First-principles data

Hf2 S2 Se1 Te3 Zr1 (Cm) by r2SCAN+D3(BJ) → density of states within about 0.4 eV of the Fermi level 0.168 states/eV per atom, energy of mixing from Hf2ZrS2Se4 and Hf2ZrS2Te4 in the C2/m structure 1.509 meV/atom
N3 Ta1 W2 (P6₃mc) by r2SCAN → density of states within about 0.4 eV of the Fermi level 0.652 states/eV per atom
Pt1 S1 Se1 (P3m1), at 6 GPa by rev-vdW-DF2 → density of states within about 0.4 eV of the Fermi level 0.248 states/eV per atom
As2 Ca1 Ge2 (C2/m) by SCAN+rVV10 → density of states within about 0.4 eV of the Fermi level 0.081 states/eV per atom
La3Ti3Al2C2 (Fmmm) by WC → density of states within about 0.4 eV of the Fermi level 0.942 states/eV per atom
As2 Zn1 (P-3m1) by r2SCAN+rVV10 (remark: doubtful) → density of states within about 0.4 eV of the Fermi level 0.381 states/eV per atom
N6 Nb1 Ti1 Zr4 (P4mm) by PBEsol → density of states within about 0.4 eV of the Fermi level 0.367 states/eV per atom, shear modulus (Hill average) 162.3 GPa, Young's modulus (Hill average) 407.5 GPa, elastic constant C11 496.8 GPa, elastic constant C12 236.7 GPa, elastic constant C13 112.6 GPa
Al1 Mo6 Sn1 (Pm-3) by LDA → density of states within about 0.4 eV of the Fermi level 0.489 states/eV per atom, energy of mixing from Mo3Sn and Mo3Al in the Pm-3n structure 6.540 meV/atom
As1 Nb8 P7 (Cmm2), at 3 GPa by LDA → density of states within about 0.4 eV of the Fermi level 0.274 states/eV per atom
Pt1 Ta3 (Pm-3n) by SG4 → density of states within about 0.4 eV of the Fermi level 0.994 states/eV per atom, highest zone-centre vibration of the computed cell 237.7 cm⁻¹
Al7 N3 P2 Sb2 (R3m) by HSE06 → density of states within about 0.4 eV of the Fermi level 0.165 states/eV per atom
Al1 B1 In4 Ir4 (C2/m) by r2SCAN → density of states within about 0.4 eV of the Fermi level 0.326 states/eV per atom, highest zone-centre vibration of the computed cell 660.0 cm⁻¹
As2 Ga1 In1 (R-3m) by r2SCAN → density of states within about 0.4 eV of the Fermi level 0.052 states/eV per atom, highest zone-centre vibration of the computed cell 264.5 cm⁻¹
Co5In3 (Im-3m) by r2SCAN → density of states within about 0.4 eV of the Fermi level 0.797 states/eV per atom, spin polarisation near the Fermi level -51.73 %, highest zone-centre vibration of the computed cell 260.5 cm⁻¹, largest spin moment on one atom 2.188 μB
VZr2S6 (P-31m) by BEEF-vdW → density of states within about 0.4 eV of the Fermi level 0.438 states/eV per atom, spin polarisation near the Fermi level 90.82 %, largest spin moment on one atom 1.085 μB
Ag10InSn (C2/m), +3% biaxial strain in the (001) plane by r2SCAN → density of states within about 0.4 eV of the Fermi level 0.256 states/eV per atom, mean in-plane stress, positive in tension 1.094 GPa
Al1 In2 Sc3 (P4/mmm) by revTPSS → density of states within about 0.4 eV of the Fermi level 0.836 states/eV per atom
MoIr2Zn (Cmmm) by HSE06 → density of states within about 0.4 eV of the Fermi level 0.376 states/eV per atom
CuS (P63mc), -1.2% biaxial strain in the (0001) plane by HSE06 → density of states within about 0.4 eV of the Fermi level 0.610 states/eV per atom, energy relative to the unstrained cell 1.187 meV/atom, mean in-plane stress, positive in tension -0.902 GPa
AuAg4Sn (Pm) by AM05 → density of states within about 0.4 eV of the Fermi level 0.270 states/eV per atom
Au2 La1 Zn2 (Fmmm) by r2SCAN → density of states within about 0.4 eV of the Fermi level 0.546 states/eV per atom
As1 In2 P1 (P4/mmm) by WC → density of states within about 0.4 eV of the Fermi level 0.506 states/eV per atom
Ta₃AlC₂ MAX phase, +0.5% uniaxial strain along [1-100] by r2SCAN → density of states within about 0.4 eV of the Fermi level 0.175 states/eV per atom, energy relative to the unstrained cell 0.423 meV/atom, uniaxial stress, positive in tension 2.029 GPa
C2 Ge3 La2 Si1 W4 (I4mm), +1.6% uniaxial strain along [110] by r2SCAN → density of states within about 0.4 eV of the Fermi level 0.403 states/eV per atom, energy relative to the unstrained cell 4.932 meV/atom, uniaxial stress, positive in tension 5.793 GPa
N3 Ta2 Zr1 (P-62c) by r2SCAN-L → density of states within about 0.4 eV of the Fermi level 0.253 states/eV per atom
Al9 Nb1 Ti2 (Fmmm) by HSE06 → density of states within about 0.4 eV of the Fermi level 0.269 states/eV per atom, shear modulus (Hill average) 104.4 GPa, Young's modulus (Hill average) 243.7 GPa, highest zone-centre vibration of the computed cell 383.5 cm⁻¹, energy of mixing from TiAl3 and NbAl3 in the I4/mmm structure 0.869 meV/atom, Poisson's ratio (Hill average) 0.167
β-YAl₃ (R-3m) by LDA → density of states within about 0.4 eV of the Fermi level 0.335 states/eV per atom
Co2 Hg1 Pt8 Zn1 (I4/mmm) by vdW-DF2 → density of states within about 0.4 eV of the Fermi level 1.024 states/eV per atom, spin polarisation near the Fermi level -29.83 %, largest spin moment on one atom 1.987 μB
Bi1 Cu3 Se4 (I-42m) by HSE06 → density of states within about 0.4 eV of the Fermi level 0.280 states/eV per atom
Ge1 Si2 Ti3 Zn6 (C2/m) by HSE12+SOC → density of states within about 0.4 eV of the Fermi level 0.222 states/eV per atom, energy of mixing from TiZn2Si and TiZn2Ge in the P4/mmm structure 1.119 meV/atom
C1 N5 V2 W4 (P3m1), on the lattice of Nb4V2CN5 by HSE06 → density of states within about 0.4 eV of the Fermi level 0.464 states/eV per atom
Mo9 Ta2 Ti1 (Immm) by r2SCAN → density of states within about 0.4 eV of the Fermi level 0.525 states/eV per atom, highest zone-centre vibration of the computed cell 284.0 cm⁻¹, energy of mixing from TiMo3 and TaMo3 in the Immm structure -1.876 meV/atom